First-principles data

ordered Y2In0.5Ga0.5N (P-6m2, No. 187)
functional: MACE-MPA-0 (machine-learned potential)
bulk modulus K: 78 GPa

Y2CuAgO4 (P-6m2, No. 187)
functional: PBEsol
bulk modulus K: 122 GPa